Simulation summary

MnRu2V5 in I4/mmm | DFT-r2SCAN | field gradient Vzz (Mn): 2.35 ×10²¹ V/m² | field gradient's asymmetry (Mn): 0.00 | quadrupole coupling size (Mn): 18.8 MHz | highest NQR line (Mn): 5.63 MHz | field gradient Vzz (Ru): -1.27 ×10²¹ V/m² | field gradient's asymmetry (Ru): 0.00
AgBi2Cs3K2 in R-3m | r²SCAN+rVV10 | field gradient Vzz (K): 0.96 ×10²¹ V/m² | field gradient's asymmetry (K): 0.00 | quadrupole coupling size (K): 1.40 MHz | highest NQR line (K): 0.698 MHz | field gradient Vzz (Ag): -20.6 ×10²¹ V/m² | field gradient's asymmetry (Ag): 0.00